Q: What does rev-vdW-DF2 give for cyclopentadiene on the W(110) surface?
A: The shortest adsorbate-to-substrate C–W bond distance is 2.21 Å, the shortest adsorbate-to-substrate H–W bond distance is 2.10 Å, the d_max(C-C) within the adsorbate is 1.52 Å and the length of the C–H bond in the adsorbed state is 1.15 Å.